{"formula": "BaSrCdAs2", "sg": "No. 36", "xc": "PET-OMAD-S (machine-learned potential)", "G_Hill [GPa]": 25.17, "polycrystalline Young's modulus (Hill) [GPa]": 62.24, "ν (Hill average)": 0.237, "speed of sound (longitudinal, polycrystalline) [km/s]": 3.651, "shear sound speed (polycrystalline) [km/s]": 2.145, "elastic-constant Debye temperature TD [K]": 228.9}
{"formula": "Lu2YBiO6", "sg": "No. 146", "xc": "MACE-MPA-0+D3(BJ) (machine-learned potential)", "G_Hill [GPa]": 61.30, "polycrystalline Young's modulus (Hill) [GPa]": 160.5, "C11 [GPa]": 248.8, "C12 [GPa]": 130.0, "C13 [GPa]": 91.63, "C33 [GPa]": 172.5}